| Formula | Symmetry | Case | Functional | Mean in-plane tensile surface stress [N/m] |
|---|---|---|---|---|
| Ca₅Sr₄(1 0 1) surface | I4/mmm, tetragonal | outermost layer half a layer of Sr₂Ca, subsurface SrCa₂ | DFT (r2SCAN) | 0.2 |